Simulation summary

r²SCAN+rVV10 run on Ti(NEtMe)4 adsorbed on bare Cu(111), non-dissociative adsorption, θ = 0.67 nm⁻² finished: Bader charge on the adsorbate (net, positive for electron loss) = 0.07 e, Φ(with adsorbate) − Φ(without adsorbate) = -1.58 eV
rev-vdW-DF2 run on substitutional N on one Si site 0.6 Å below the Si-terminated C54-TiSi₂(111) surface, axis convention a < b < c, N relaxes away from the substitutional site (remark: this method missed its lab check on pure metals; the clean surface is partly reconstructed; metastable, as a structure with a displaced host atom lies lower; reference state: metastable, as a structure with a displaced host atom lies lower) finished: segregation energy relative to the equivalent site 4.4 Å below the surface (negative if this site is favored) = -1.74 eV